DFT results

Formula & Space group & Theory & Result & observed \\
\hline
Ag$_{2}$GaBO$_{4}$ & No. 7 & r2SCAN+rVV10 & calculated density 6.70 g/cc; E$_{hull}$ (compound itself excluded from the hull) 82 meV/atom; cohesive energy E$_{c}$ 4.89 eV/atom & - \\
Cs$_{2}$LiNbS$_{4}$ & No. 70 & r2SCAN+rVV10 & calculated density 3.25 g/cc; E$_{hull}$ (compound itself excluded from the hull) -8 meV/atom; cohesive energy E$_{c}$ 4.26 eV/atom & - \\
Ca$_{3}$Sn$_{2}$O$_{7}$ & No. 36 & DFT-r2SCAN & calculated density 4.99 g/cc; E$_{hull}$ (compound itself excluded from the hull) 25 meV/atom; cohesive energy E$_{c}$ 5.33 eV/atom & - \\
chalcopyrite-type ZnGeP$_{2}$ & - & DFT-r2SCAN & calculated density 4.17 g/cc; E$_{hull}$ (compound itself excluded from the hull) -42 meV/atom; cohesive energy E$_{c}$ 3.32 eV/atom & density = 4.04 g/cm³ (chalcopyrite, 298 K) \\
BaRhCd & No. 62 & DFT-r2SCAN & calculated density 7.73 g/cc; E$_{hull}$ (compound itself excluded from the hull) 46 meV/atom; cohesive energy E$_{c}$ 3.13 eV/atom; DOS at E$_{F}$ 0.46 per eV per atom & - \\
Sr$_{3}$Bi$_{2}$V$_{3}$O$_{14}$ & No. 2 & DFT-r2SCAN & calculated density 5.47 g/cc; E$_{hull}$ (compound itself excluded from the hull) 50 meV/atom; cohesive energy E$_{c}$ 5.44 eV/atom; DOS at E$_{F}$ 0.21 per eV per atom & - \\
LuBiO$_{3}$ & No. 161 & r2SCAN+rVV10 & calculated density 9.64 g/cc; E$_{hull}$ (compound itself excluded from the hull) 41 meV/atom; cohesive energy E$_{c}$ 5.73 eV/atom & - \\
Nd6ErTe8 & Fm-3m & r2SCAN+rVV10 & calculated density 6.80 g/cc; E$_{hull}$ (compound itself excluded from the hull) 4 meV/atom; DOS at E$_{F}$ 0.47 per eV per atom & - \\
CdGeAsP & No. 24 & DFT-r2SCAN & calculated density 5.07 g/cc; E$_{hull}$ (compound itself excluded from the hull) 5 meV/atom; cohesive energy E$_{c}$ 2.95 eV/atom & - \\
BaMnS$_{2}$ & No. 62 & DFT-r2SCAN & calculated density 4.18 g/cc; E$_{hull}$ (compound itself excluded from the hull) -11 meV/atom; cohesive energy E$_{c}$ 4.60 eV/atom & density = 4.19 g/cm³ (SrZnO2 type, X-ray diffraction) \\
Zr$_{4}$CuGe & No. 97 & DFT-r2SCAN & calculated density 7.06 g/cc; E$_{hull}$ (compound itself excluded from the hull) 28 meV/atom; cohesive energy E$_{c}$ 5.53 eV/atom; DOS at E$_{F}$ 1.22 per eV per atom & - \\
Si$_{3}$As$_{4}$ & No. 215 & r2SCAN+rVV10 & calculated density 4.26 g/cc; E$_{hull}$ (compound itself excluded from the hull) 52 meV/atom; cohesive energy E$_{c}$ 3.87 eV/atom & - \\
Ta4C3 & C2/m & DFT-r2SCAN & calculated density 14.61 g/cc; E$_{hull}$ (compound itself excluded from the hull) 22 meV/atom; cohesive energy E$_{c}$ 8.46 eV/atom; DOS at E$_{F}$ 0.35 per eV per atom & - \\
La$_{6}$ZnSi$_{2}$ & No. 71 & revTPSS & calculated density 6.04 g/cc; DOS at E$_{F}$ 1.01 per eV per atom & - \\
Na$_{2}$CdTeS & No. 46 & DFT-r2SCAN & calculated density 3.84 g/cc; E$_{hull}$ (compound itself excluded from the hull) 53 meV/atom; cohesive energy E$_{c}$ 2.65 eV/atom & - \\
PuBr3-type DyCl$_{3}$ & - & r2SCAN+rVV10 & calculated density 4.76 g/cc; E$_{hull}$ (compound itself excluded from the hull) -792 meV/atom & DyCl3 (C2/m): density = 3.67 g/cm³ (273 K) \\
AlB$_6$BiO$_{18}$Sr$_6$ & R$\bar{3}$, no. 148 & DFT-r2SCAN & calculated density 4.68 g/cc; E$_{hull}$ (compound itself excluded from the hull) -11 meV/atom; cohesive energy E$_{c}$ 6.21 eV/atom & - \\
Sr2BiTaO6 & C2/m & DFT-r2SCAN & calculated density 7.43 g/cc; cohesive energy E$_{c}$ 5.84 eV/atom & - \\
anhydrite II (CaSO$_{4}$) & - & r2SCAN+rVV10 & calculated density 3.02 g/cc; E$_{hull}$ (compound itself excluded from the hull) -272 meV/atom; cohesive energy E$_{c}$ 5.23 eV/atom & density = 2.98 g/cm³ (anhydrite), cohesive energy = 2887.8 kJ/mol (298 K, enthalpy of atomisation at 298.15 K) \\
BaDy$_{2}$NiO$_{5}$ & No. 71 & r2SCAN+U & calculated density 8.12 g/cc; E$_{hull}$ (compound itself excluded from the hull) 5 meV/atom & - \\
Y$_{3}$Sb$_{2}$Te & No. 71 & r2SCAN+rVV10 & calculated density 6.01 g/cc; E$_{hull}$ (compound itself excluded from the hull) -7 meV/atom; cohesive energy E$_{c}$ 5.03 eV/atom; DOS at E$_{F}$ 0.30 per eV per atom & - \\
MgCd$_{2}$O$_{3}$ & No. 63 & DFT-r2SCAN & calculated density 5.92 g/cc; E$_{hull}$ (compound itself excluded from the hull) 93 meV/atom; cohesive energy E$_{c}$ 3.79 eV/atom & - \\
PrPd4Ag & F-43m & DFT-r2SCAN & calculated density 10.28 g/cc; E$_{hull}$ (compound itself excluded from the hull) -3 meV/atom; DOS at E$_{F}$ 0.78 per eV per atom & - \\
Fe$_{5}$Al$_{2}$Si & No. 139 & DFT-r2SCAN & calculated density 6.32 g/cc; E$_{hull}$ (compound itself excluded from the hull) 85 meV/atom; cohesive energy E$_{c}$ 4.56 eV/atom; DOS at E$_{F}$ 0.50 per eV per atom & - \\
Si$_{2}$Se & No. 40 & DFT-r2SCAN & calculated density 3.43 g/cc; E$_{hull}$ (compound itself excluded from the hull) 204 meV/atom; cohesive energy E$_{c}$ 4.01 eV/atom & - \\
Ti$_{2}$CdC MAX phase & - & DFT-r2SCAN & calculated density 6.13 g/cc; E$_{hull}$ (compound itself excluded from the hull) 14 meV/atom; cohesive energy E$_{c}$ 5.14 eV/atom; DOS at E$_{F}$ 0.46 per eV per atom & - \\
Ag$_{2}$CdSiSe$_{3}$S & No. 8 & DFT-r2SCAN & calculated density 5.24 g/cc; E$_{hull}$ (compound itself excluded from the hull) 33 meV/atom; cohesive energy E$_{c}$ 3.22 eV/atom & - \\
CeMo$_{2}$O$_{8}$ & No. 164 & r2SCAN+D4 & calculated density 4.48 g/cc; E$_{hull}$ (compound itself excluded from the hull) 33 meV/atom & - \\
AgHgSbSe$_{2}$ & No. 11 & r2SCAN+rVV10 & calculated density 6.87 g/cc; E$_{hull}$ (compound itself excluded from the hull) 128 meV/atom; cohesive energy E$_{c}$ 2.49 eV/atom & - \\
Sr$_{6}$N$_{3}$Cl$_{2}$F & No. 164 & rev-vdW-DF2 & calculated density 4.26 g/cc; E$_{hull}$ (compound itself excluded from the hull) 3 meV/atom & - \\
La$_{2}$Pd$_{5}$Ga$_{3}$ & No. 115 & DFT-r2SCAN & calculated density 8.69 g/cc; E$_{hull}$ (compound itself excluded from the hull) 42 meV/atom; cohesive energy E$_{c}$ 4.51 eV/atom; DOS at E$_{F}$ 0.47 per eV per atom & - \\
Zr2Se3 & C2/m & r2SCAN+rVV10 & calculated density 6.09 g/cc; E$_{hull}$ (compound itself excluded from the hull) 11 meV/atom; cohesive energy E$_{c}$ 5.60 eV/atom; DOS at E$_{F}$ 0.49 per eV per atom & - \\